harmonic transition-state theory on RPBE//rev-vdW-DF2 predicts that the reaction Mo(CH2CHCH2)Cp(CO)2* → Mo(CH2CHCH2)(CO)2* + (Cp)* on Mo(110) precovered with 1.7 CH2CHCH2 per nm² (cell cross-section 1.75 nm^2) (remark: a lower path may have been missed; only an estimate, as no saddle converged; may be too fast, as any rise to the separated fragments isn't counted; DFT didn't follow the whole path) has a log10 of the reactive uptake coefficient at 300 °C, excluding site blocking by the layer of -12.9. harmonic transition-state theory on optB88-vdW//rev-vdW-DF2 predicts that HCl(ads) → Cl(ads) + H(ads) on Rh(111) with 7.0 Cl atoms per nm² preadsorbed (cell cross-section 1.01 nm^2) (remark: the same calculation in rev-vdW-DF2 missed its lab check on clean surfaces' barriers; any barrier to entering the layer is left out) has a log10 of the reactive uptake coefficient at 300 °C, excluding site blocking by the layer of -3.2. harmonic transition-state theory on RPBE//rev-vdW-DF2 predicts that the Si2Cl6* → SiCl2SiCl3* + Cl* step on the Ni-terminated δ-Ni2Si(100) slab (axes b < a < c) (remark: the saddle is mainly another motion than the bond's breaking) has a base-10 logarithm of the reactive sticking coefficient at 300 °C of -11.9. harmonic transition-state theory on r2SCAN+rVV10//rev-vdW-DF2 gives the reaction Si3H8* → SiH3SiHSiH3* + H* on Ni/Si-terminated NiSi(010) (axes b < a < c) (remark: the same calculation in rev-vdW-DF2 missed its lab check on barriers; further bonds break past the saddle) a base-10 logarithm of the reactive sticking coefficient at 300 °C of 0.0. harmonic transition-state theory on optB88-vdW//rev-vdW-DF2 gives the reaction Si3H8* → SiH3SiH2* + SiH3* on Si-terminated tetragonal MoSi2(112) precovered with 12.1 O per nm² (1.24 nm² cell) (remark: the same calculation in rev-vdW-DF2 missed its lab check on clean surfaces' barriers; the layer has a lower arrangement that the search missed; the surface itself rearranges; may include a further rebuilding of the surface; a lower path, on which other bonds change too, may exist; only an estimate, as no saddle converged) a log10 of the reactive uptake coefficient at 300 °C, excluding site blocking by the layer of -8.3. harmonic transition-state theory on RPBE//rev-vdW-DF2 gives HCOOH* dissociation to HCOO* and H* on the PhEt-covered Ru(0001) surface (1.3 PhEt/nm²) (1.59 nm² cell, PhEt: ethylbenzene) (remark: any barrier to entering the layer is left out) a log10 of the reactive uptake coefficient at 300 °C, excluding site blocking by the layer of -5.1. harmonic transition-state theory on r2SCAN+rVV10//rev-vdW-DF2 gives the dissociation of SiBrI3* into SiI3* and Br* on the Si-terminated TiSi(210) surface (lattice parameters b < c < a) (remark: the same calculation in rev-vdW-DF2 missed its lab check on barriers; it probably has a faster way to split; no saddle was found on the path) a base-10 logarithm of the reactive sticking coefficient at 300 °C of 0.0. harmonic transition-state theory on optB88-vdW//rev-vdW-DF2 predicts that the splitting of surface-bound HCl into chlorine and hydrogen adatoms on the (111) face of iridium already carrying 5.8 CO per square nanometer (cell cross-section 1.03 nm^2) (remark: the same calculation in rev-vdW-DF2 missed its lab check on clean surfaces' barriers; any barrier to entering the layer is left out) has a log10 of the reactive uptake coefficient at 300 °C, excluding site blocking by the layer of -0.3.